Calculated properties

r²SCAN predicts that Ti2O3 (titanium(III) oxide) (Cc, monoclinic) has a Curie Weiss temperature of 1.8 K and a slowest magnon speed of 19 km/s.

r²SCAN gives the yttrium manganese silicide YMn4Si2 (Cmmm, orthorhombic) a Curie Weiss temperature of -1240 K.

r²SCAN gives NbCoRhIr intermetallic (Pmmm, orthorhombic) (remark: With all its spins parallel, the crystal lies 35 meV per spin above this order in r2SCAN, which is far more than in the model. So its spins don't follow the model, and none of these values can be relied on) a Curie Weiss temperature of 274 K.

r²SCAN gives the potassium copper chloride KCu3Cl6 (C2/m, monoclinic) a Curie Weiss temperature of -62 K.

r²SCAN+U predicts that EuB2Se4 (I422, tetragonal) has a Curie Weiss temperature of -3.4 K.

r²SCAN gives MnN (manganese mononitride) (F-43m, cubic) (remark: With all its spins parallel, the crystal lies 151 meV per spin above this order in r2SCAN, which is far more than in the model. So its spins don't follow the model, and none of these values can be relied on) a Curie Weiss temperature of 289 K.

r²SCAN gives the strontium cobalt palladium arsenide Sr2CoPdAs4 (Amm2, orthorhombic) (remark: The state that began with all its spins parallel has moments of quite other sizes, and lies 40 meV per spin above this order in r2SCAN, which is far more than in the model. So its spins don't follow the model, and none of these values can be relied on) a Curie Weiss temperature of 5.9 K.

r²SCAN gives VTeS2 (P2/m, monoclinic) a Curie Weiss temperature of 151 K.

r²SCAN gives Ti5TaSn2 intermetallic (P-4m2, tetragonal) a Curie Weiss temperature of 216 K.

r²SCAN+U predicts that EuRhSiN (P4/nmm, tetragonal) has a Curie Weiss temperature of 52 K.

r²SCAN+U gives the rubidium europium chloride RbEuCl3 (R3c, rhombohedral) a Curie Weiss temperature of -1.3 K.

r²SCAN gives NbVMn intermetallic (Imma, orthorhombic) a Curie Weiss temperature of -181 K, a magnon bandwidth of 1010 meV, a fastest magnon speed of 55 km/s and a slowest magnon speed of 36 km/s.

r²SCAN predicts that ScTi3Co2 intermetallic (Pmc2_1, orthorhombic) has a Curie Weiss temperature of 117 K, a magnon bandwidth of 341 meV and a fastest magnon speed of 61 km/s.

r²SCAN predicts that KMn(CN)3 (P2_1/c, monoclinic) has a Curie Weiss temperature of -34 K.

r²SCAN predicts that Ti6IrSn intermetallic (Pm-3, cubic) has a Curie Weiss temperature of 28 K.

r²SCAN gives the copper zinc ruthenium oxide CuZnRuO4 (Imma, orthorhombic) a Curie Weiss temperature of 210 K.

r²SCAN predicts that MnFe2 intermetallic (Cmcm, orthorhombic) has a Curie Weiss temperature of 786 K.

r²SCAN predicts that the lanthanum magnesium cobalt germanide LaMgCo2Ge2 (P4mm, tetragonal) has a Curie Weiss temperature of 174 K.

r²SCAN+U gives Eu3As2S8 (R-3c, rhombohedral) a Curie Weiss temperature of 0.41 K.

r²SCAN gives V2Co3Rh3 intermetallic (Pmmm, orthorhombic) a Curie Weiss temperature of -516 K, a spin wave stiffness of 1380 meV Å² and an exchange stiffness of 19 pJ/m.

r²SCAN predicts that Y5Co2 intermetallic (C2/c, monoclinic) has a Curie Weiss temperature of -154 K.

r²SCAN predicts that the radium strontium osmium oxide Ra2SrOsO6 (I4/m, tetragonal) (remark: With all its spins parallel, the crystal lies 7.4 meV per spin above this order in r2SCAN, which is far more than in the model. So its spins don't follow the model, and none of these values can be relied on) has a Curie Weiss temperature of 30 K.

r²SCAN gives CaLaY2Fe (P4/mmm) (remark: With all its spins parallel, the crystal lies 7.8 meV per spin above this order in r2SCAN, which is far more than in the model. So its spins don't follow the model, and none of these values can be relied on) a Curie Weiss temperature of 164 K.

r²SCAN+U predicts that EuTl2 intermetallic (P6_3/mmc, hexagonal) has a Curie Weiss temperature of -29 K.

r²SCAN predicts that Sc2Mn3Ni intermetallic (P6_3/mmc, hexagonal) has a Curie Weiss temperature of -5.9 K.

r²SCAN predicts that the scandium chromium carbide ScCrC2 (P6_3/mmc, hexagonal) has a Curie Weiss temperature of -193 K.

r²SCAN predicts that the radium magnesium ruthenium oxide Ra2MgRuO6 (Fm-3m, cubic) (remark: With all its spins parallel, the crystal lies 17 meV per spin above this order in r2SCAN, which is far more than in the model. So its spins don't follow the model, and none of these values can be relied on) has a Curie Weiss temperature of 3.0 K.

r²SCAN gives Co4RhAl5 intermetallic (P4/mmm, tetragonal) a Curie Weiss temperature of -46 K.

r²SCAN gives the lithium tin ruthenium oxide Li4SnRuO6 (C2, monoclinic) a Curie Weiss temperature of 45 K.

r²SCAN gives the strontium magnesium iridium oxide Sr2MgIrO6 (Fm-3m, cubic) a Curie Weiss temperature of -573 K.

r²SCAN gives the lanthanum iron nickel silicide LaFeNiSi2 (I-4m2, tetragonal) a Curie Weiss temperature of 27 K.

r²SCAN+U gives the rubidium europium iodide RbEuI3 (Cmcm, orthorhombic) a Curie Weiss temperature of -0.43 K.